Q: What does r²SCAN give for Fe12Zr2P7 (space group P-6)?
A: The density is 7.21 g/cm³, the cohesive energy is 4.89 eV/atom and the states at Fermi level is 0.26 per eV per atom.

Task: estimate the r²SCAN+rVV10 result for Nb3Ba4KS12 (space group P-1).
Answer: density 3.64 g/cm³ and cohesive energy 5.06 eV/atom

Q: What does r²SCAN give for PdBaH3 (space group Pm-3m)?
A: The density is 6.54 g/cm³, the cohesive energy is 3.17 eV/atom and the states at Fermi level is 0.15 per eV per atom.

Q: What does r²SCAN give for Al2CaGe2 (space group P-3m1)?
A: The density is 3.70 g/cm³, the energy above competing phases is -119 meV/atom, the cohesive energy is 3.89 eV/atom and the states at Fermi level is 0.05 per eV per atom.

Task: estimate the r²SCAN result for KP2N3F2 (space group P-6).
Answer: density 2.45 g/cm³ and cohesive energy 4.37 eV/atom

Q: What does r²SCAN give for Al2Ga2Ca (space group I4/mmm)?
A: The density is 3.94 g/cm³, the energy above competing phases is -36 meV/atom, the cohesive energy is 3.39 eV/atom and the states at Fermi level is 0.31 per eV per atom.

Q: What does r²SCAN+rVV10 give for GaCdCl5 (space group I-4)?
A: The density is 3.48 g/cm³ and the cohesive energy is 2.94 eV/atom.

Task: estimate the GGA-PBEsol result for OsB2 (space group P63/mmc).
Answer: density 13.11 g/cm³ and states at Fermi level 0.33 per eV per atom
Experimentally, OsB2 (orthorhombic, Pmmn) has a density of 12.83 g/cm³ (theoretical density from lattice).

Task: estimate the r²SCAN result for HfCrB2 (space group Amm2).
Answer: density 9.97 g/cm³, cohesive energy 6.13 eV/atom and states at Fermi level 0.072 per eV per atom

Task: estimate the r²SCAN result for MgSrK2I4Br2 (space group Cmc21).
Answer: density 3.42 g/cm³, energy above competing phases 32 meV/atom and cohesive energy 3.05 eV/atom

Task: estimate the GGA-PBE result for InTlPd3Se2 (space group R-3m).
Answer: density 8.83 g/cm³, energy above competing phases 54 meV/atom, cohesive energy 3.35 eV/atom and states at Fermi level 0.47 per eV per atom

Task: estimate the GGA-PBE result for CsTiCuAs2 (space group I-4m2).
Answer: density 5.00 g/cm³, energy above competing phases -76 meV/atom and cohesive energy 3.72 eV/atom